Calculated properties

We ran ωB97M-V/C-PCM//B3LYP-D4 on silicon–oxygen bond rupture in a cluster model of P2O5–SiO2 glass, SiF$_3$-OPO(OH)$_2$, on reaction with H$_3$PO$_4$ in aqueous media (3 additional explicit H₂O, etchant at 1 mol L⁻¹, associative reaction path) (remark: this method missed its lab check; the change with temperature is unreliable) and found that its log10 of the Eyring rate constant per bond (s⁻¹) at 80 °C and 1 M etchant is 6.3 and its log10 of the Eyring rate constant per bond (s⁻¹) at 160 °C and 1 M etchant is 7.6.